Calculated properties

[DFT-HSE06] Al3PtNb2 (space group Cmmm), -1% biaxial strain in the (001) plane: density of states N(E) averaged over approximately E_F ± 0.2 eV = 0.213 states/eV per atom, E_strained − E_unstrained = 2.983 meV per atom, avg. in-plane stress (+ = tension) = -3.164 GPa
[DFT-HSE06] NiAs-type SnAu, +0.5% uniaxial strain along [0001]: density of states N(E) averaged over approximately E_F ± 0.2 eV = 0.325 states/eV per atom, avg. Fermi velocity v_F = 11.46 10⁵ m/s, E_strained − E_unstrained = 0.155 meV per atom, axial stress under uniaxial loading (tensile positive) = 0.631 GPa
[DFT (LDA)] Co2Mo (space group Cmcm): density of states N(E) averaged over approximately E_F ± 0.2 eV = 1.144 states/eV per atom
[DFT (LDA)] L21 SnCo2Mn, +3% uniaxial strain along [110]: density of states N(E) averaged over approximately E_F ± 0.2 eV = 0.365 states/eV per atom, avg. Fermi velocity v_F = 4.891 10⁵ m/s, spin polarization near E_F = 73.53 %, largest single-site spin moment (m_max) = 3.094 μB; vs experimental value: unstrained SnCo2Mn (L2_1, Fm-3m): ordered moment = 3.6 μB (for Mn)
[DFT-HSE06] Zr6C2B (space group P-31m), on the lattice of Zr6C2N: density of states N(E) averaged over approximately E_F ± 0.2 eV = 0.445 states/eV per atom
[AM05] PbCuSr (space group I41md), on the lattice of SrCuGe: density of states N(E) averaged over approximately E_F ± 0.2 eV = 0.451 states/eV per atom
[SCAN+rVV10] Al2Co3Cd (space group P4/mmm): density of states N(E) averaged over approximately E_F ± 0.2 eV = 0.369 states/eV per atom
[DFT-HSE06] Pb2ZnBeAs4 (space group I-42m): density of states N(E) averaged over approximately E_F ± 0.2 eV = 0.025 states/eV per atom